Computed values

CaNi2In2 in C2/m, (010) surface, 9.9 Å film by r²SCAN (remark: doubtful) -> density of states within about 0.2 eV of the Fermi energy 0.686 states/eV per atom
Pt3Ag in R-3m by v2-sregTM -> density of states within about 0.2 eV of the Fermi energy 1.153 states/eV per atom, mean carrier speed at the Fermi energy 3.971 10⁵ m/s
Bi2AgPt in P-3m1, trigonal, (10-10)-oriented surface, 3.8 Å film by r²SCAN -> density of states within about 0.2 eV of the Fermi energy 0.253 states/eV per atom
ordered Hf0.5Ti0.5Ni in P21/m, monoclinic, (100)-oriented surface, 14.2 Å film by mBEEF -> density of states within about 0.2 eV of the Fermi energy 0.716 states/eV per atom
Ti3Cu2Al4 in C2/m, (010) surface, 4.2 Å film by r²SCAN -> density of states within about 0.2 eV of the Fermi energy 0.900 states/eV per atom
Ga3CuLa in I4mm, tetragonal by GGA-PBEsol -> density of states within about 0.2 eV of the Fermi energy 0.302 states/eV per atom
Al4MoTi, (001) slab, about 12 Å thick ({001} on the underlying tetragonal axes) by MS1 -> density of states within about 0.2 eV of the Fermi energy 0.506 states/eV per atom, maximum local spin moment 0.356 Bohr magnetons
Pd2Ta in Immm, orthorhombic, (010)-oriented surface, 3.8 Å film by GGA-PBEsol -> density of states within about 0.2 eV of the Fermi energy 1.075 states/eV per atom
W3Nb4, (0001) slab, about 13 Å thick ({111} on the underlying cubic axes), with Cr for the outermost W by vdW-DF-cx (remark: doubtful) -> density of states within about 0.2 eV of the Fermi energy 0.922 states/eV per atom
Li2IrSi3 in P63/mmc, (10-10) surface, 8.6 Å film by GGA-PBEsol -> density of states within about 0.2 eV of the Fermi energy 0.312 states/eV per atom
Ni3Pt2Co2 in R3m, rhombohedral, (11-20)-oriented surface, 5.2 Å film by r²SCAN -> density of states within about 0.2 eV of the Fermi energy 0.822 states/eV per atom, spin polarization near the Fermi level -54.35 %, maximum local spin moment 2.193 Bohr magnetons
Sn6Au2Pd in C2/m, monoclinic, (100)-oriented surface, 5.0 Å film by vdW-DF-cx -> density of states within about 0.2 eV of the Fermi energy 0.489 states/eV per atom
GaZn2LaGe in Imm2, orthorhombic by HSE06 -> density of states within about 0.2 eV of the Fermi energy 0.226 states/eV per atom
Zn2AgPd8 in Immm, orthorhombic, (001)-oriented surface, 11.9 Å film by HSEsol -> density of states within about 0.2 eV of the Fermi energy 0.420 states/eV per atom
Au6MgBa2Si in R-3m, rhombohedral, (11-20)-oriented surface, 10.1 Å film by LDA (remark: doubtful) -> density of states within about 0.2 eV of the Fermi energy 0.405 states/eV per atom
Ti2Te2P in R-3m, rhombohedral, 2D slab, 2 layers by r²SCAN+rVV10 -> density of states within about 0.2 eV of the Fermi energy 0.393 states/eV per atom
RhHf3S6 in R-3, rhombohedral, (11-20)-oriented surface, 9.1 Å film by GGA-PBEsol -> density of states within about 0.2 eV of the Fermi energy 0.333 states/eV per atom
Zn4CoHf5 in P4/mmm, tetragonal, (110)-oriented surface, 4.6 Å film by LDA -> density of states within about 0.2 eV of the Fermi energy 1.067 states/eV per atom
MgRuCoGe in F-43m, (110) surface, 6.3 Å film by r²SCAN (remark: doubtful: the cells may be in different spin or electronic states, so their differences needn't come from the stated change) -> density of states within about 0.2 eV of the Fermi energy 0.546 states/eV per atom
Ca4Se3 in R-3m, (10-11) surface, 7.1 Å film by r²SCAN (remark: doubtful) -> density of states within about 0.2 eV of the Fermi energy 0.438 states/eV per atom
Ca4PtAu in P4/mmm, (101) surface, 8.1 Å film by vdW-DF-C09 -> density of states within about 0.2 eV of the Fermi energy 0.465 states/eV per atom
CoLaGeN in P4/nmm, tetragonal, (100)-oriented surface, 7.6 Å film by r²SCAN -> density of states within about 0.2 eV of the Fermi energy 0.370 states/eV per atom
ReWSSe3 in Pmn21, orthorhombic, 2D slab, 1 layer by HSE06+D3(BJ) (remark: doubtful: the cells may differ in a second way, such as a distortion that only some of them made, so their differences needn't come from the stated change) -> density of states within about 0.2 eV of the Fermi energy 0.361 states/eV per atom
Hf6Si2P in P-62m, (10-10) surface, 6.2 Å film by r²SCAN -> density of states within about 0.2 eV of the Fermi energy 1.058 states/eV per atom
tetragonal triuranium silicide by LDA -> density of states within about 0.2 eV of the Fermi energy 2.244 states/eV per atom
inverse trirutile WCr2O6, (100)-oriented surface, 6.8 Å film by GGA-PBEsol (remark: not the ground state) -> density of states within about 0.2 eV of the Fermi energy 0.369 states/eV per atom, spin polarization near the Fermi level 70.56 %, maximum local spin moment 2.446 Bohr magnetons
AlRuMo in I4mm, tetragonal, (110)-oriented surface, 10.4 Å film by GGA-PBEsol -> density of states within about 0.2 eV of the Fermi energy 0.609 states/eV per atom
Au5Ta in P-62m, hexagonal, (10-10)-oriented surface, 4.3 Å film by r²SCAN+SOC -> density of states within about 0.2 eV of the Fermi energy 1.061 states/eV per atom
Zn6HfSc5, (010) slab, about 14 Å thick ({110} on the underlying cubic axes), with Y for the outermost Sc by HSE06 -> density of states within about 0.2 eV of the Fermi energy 0.712 states/eV per atom
Y2GeSb in Cmcm, orthorhombic, (001)-oriented surface, 6.1 Å film by r²SCAN -> density of states within about 0.2 eV of the Fermi energy 0.551 states/eV per atom
Al2Mn2V3 in R-3m, rhombohedral, (10-11)-oriented surface, 7.0 Å film by GGA-PBEsol -> density of states within about 0.2 eV of the Fermi energy 1.035 states/eV per atom, spin polarization near the Fermi level -2.83 %, maximum local spin moment 2.547 Bohr magnetons
Sc6Sn2N in Fm-3m, (111) surface, 20.5 Å film by HSE12 -> density of states within about 0.2 eV of the Fermi energy 0.747 states/eV per atom